{"formula": "K2NaInF6", "sg": "Fm-3m", "xc": "PBE0", "volume [Å3/atom]": 16.0}
{"formula": "Rb2PtC2", "sg": "P-3m1", "xc": "r2SCAN", "mass density [g/cm³]": 4.93, "decomposition energy (negative if stable) [meV/atom]": -66, "atomisation energy per atom [eV atom⁻¹]": 4.64}
{"formula": "BaO2", "sg": "P63/mmc", "xc": "r2SCAN", "ΔE_f [eV atom⁻¹]": -1.84, "measured": "BaO2 (tetragonal, I4/mmm): formation enthalpy -630 kJ/mol (298 K)"}
{"formula": "K2Pd4As2F", "sg": "R-3m", "xc": "r2SCAN", "ΔE_f [eV atom⁻¹]": -0.94}
{"formula": "CsAgF5", "sg": "Ima2", "xc": "r2SCAN+rVV10", "ΔE_f [eV atom⁻¹]": -1.65}
{"formula": "Zn3Se3·8H2O", "sg": "Imm2", "xc": "r2SCAN+rVV10", "ΔE_f [eV atom⁻¹]": -0.99}
{"formula": "RbTlNi3S4", "sg": "Fmm2", "xc": "r2SCAN+rVV10", "ΔE_f [eV atom⁻¹]": -0.68}
{"formula": "Fr2AgTaS4", "sg": "Fddd", "xc": "HSE06", "theoretical E_g (direct) [eV]": 3.61}
{"formula": "Be3As2", "sg": "I41/acd", "xc": "HSE06", "theoretical E_gap [eV]": 1.23}
{"formula": "Hf2Re3Ir", "sg": "P63/mmc", "xc": "r2SCAN", "mass density [g/cm³]": 18.13, "decomposition energy (negative if stable) [meV/atom]": 38, "atomisation energy per atom [eV atom⁻¹]": 7.63, "total density of states (TDOS) at E_F [per eV per atom]": 0.82}
{"formula": "Ra2BiTaO6", "sg": "P4/mmm", "xc": "HSE06", "total magnetic moment per atom [Bohr magnetons per atom]": 0.00}
{"formula": "ThIrSi", "sg": "P63/mmc", "xc": "r2SCAN", "ΔE_f [eV atom⁻¹]": -1.08}
{"formula": "AlBO3", "sg": "Pbca", "xc": "an optimally tuned hybrid", "theoretical E_gap [eV]": 10.71}
{"formula": "CsNbS3", "sg": "P63mc", "xc": "HSE06", "theoretical E_gap [eV]": 1.12}
{"formula": "TlCrCl3", "sg": "C2221", "xc": "r2SCAN+U", "mass density [g/cm³]": 4.74, "decomposition energy (negative if stable) [meV/atom]": -5}
{"formula": "ZrTa2B6", "sg": "P63/mmc", "xc": "r2SCAN", "ΔE_f [eV atom⁻¹]": -0.81}